First-principles data

* monoclinic hafnium dioxide in P2₁/c, Cuᵢ–Zr_{Hf} complex, charge 0, spin 1/2, about C1 symmetry, nucleus: Hf with 7 O at 2.04 to 2.25 Å, 3.41 Å from the atom with the most spin: DD-PBE0 on HSE06 geometries (remark: hardly checked against measurements for such a metal; this charge is never the stable one; the isotropic part lacks core polarization) ¹⁷⁷Hf Fermi contact hyperfine interaction 21.3 MHz, ¹⁷⁷Hf dipolar HFC A_dip (A∥ = A_iso + 2A_dip) -0.63 MHz